Calculated properties

When cubic Ge (germanium) (Fd-3m) ([100] compression with full transverse and shear relaxation) is calculated with HSE06 on r²SCAN geometries (remark: on a coarse k-mesh that may miss the band edges), the band-gap energy at the highest point of the r2SCAN stress–strain curve is 0.00 eV. We ran B2GP-PLYP-D3(BJ)//ωB97X-D3(BJ) on gaseous Re(O)Me (name: methyloxorhenium) (remark: not checked against measurements; a ground state's spin is unsure) and found that its IP_ad is 8.48 eV, its adiabatic electron affinity EA_ad is 0.94 eV and its vertical detachment energy (VDE) of the anion is 1.14 eV. When a Ga atom (bonded to 4 O; 3.78 Å from the defect) at interstitial H (charge +1; as a hydroxyl; nearest metals In at 2.6 Å, In at 2.6 Å, Zn at 2.8 Å, Ga at 3.0 Å and Ga at 3.0 Å) in amorphous InGaZnO4 of low density (5.53 g/cm³) is calculated with r2SCAN (remark: such values missed their lab check; a learned potential made the glass), the ⁷¹Ga NMR quadrupolar coupling parameter C_Q is -24.7 MHz and the electric-field-gradient (EFG) asymmetry η is 0.50. When a vacancy of N in free-standing monolayer h-BN is calculated with HSE06 (remark: not checked against measurements), the ΔHf(q = 0) vs N2 gas is 8.00 eV, the E_form of the neutral defect, B-rich is 5.33 eV and the E_form of the neutral defect, N-rich is 8.00 eV.